{"formula": "DyBi2O4Cl", "sg": "P4/mmm", "xc": "r2SCAN meta-GGA", "bulk modulus B_0 [GPa]": 78}
{"formula": "orthorhombic Ta2O5", "sg": "Pmmn", "xc": "r2SCAN meta-GGA", "electronic part of the relative permittivity at the r²SCAN level": 4.66, "experiment": "Ta2O5 (phase not stated): electronic permittivity 4.84 (refractive index squared)"}
{"formula": "rhombohedral LaScO3(11-20) surface", "sg": "R-3c", "xc": "r2SCAN meta-GGA", "surface energy γ [J m-2]": 1.23}
{"formula": "orthorhombic Mn5Co3", "sg": "Cmmm", "xc": "r2SCAN meta-GGA", "bulk modulus B_0 [GPa]": 145}
{"formula": "triclinic LiCdBO3", "sg": "P-1", "xc": "DD-RSH-CAM with spin-orbit coupling", "calculated E_gap [eV]": 6.23}
{"formula": "tetragonal Gd2Pd2In", "sg": "P4/mbm", "xc": "r2SCAN meta-GGA", "magnetic moment per atom [μ_B/atom]": 0.00}
{"formula": "cubic Mo26Ge", "sg": "Im-3m", "case": "non-spin-polarized", "xc": "r2SCAN meta-GGA", "volume per atom [Å³/atom]": 15.6}
{"formula": "Y2MgSe4", "sg": "Fd-3m", "case": "(100) surface", "xc": "r2SCAN meta-GGA", "VBM depth below vacuum [eV]": 5.80}
{"formula": "Cu15ZnAl4", "sg": "P4/mmm", "case": "(001) surface", "xc": "r2SCAN meta-GGA", "surface energy γ [J m-2]": 1.59}
{"formula": "double perovskite La2MgTiO6(11-3) surface", "xc": "r2SCAN meta-GGA", "remark": "perhaps lowered by a distortion", "surface energy γ [J m-2]": 1.21}
{"formula": "orthorhombic CdInAlO4", "sg": "Cmcm", "xc": "G0W0@r²SCAN", "calculated smallest vertical QP gap minus fundamental QP gap (G₀W₀ without e–h interaction) [eV]": 0.18}
{"formula": "monoclinic AgFeMo2O8", "sg": "C2/c", "xc": "r²SCAN+rVV10", "bulk modulus B_0 [GPa]": 38}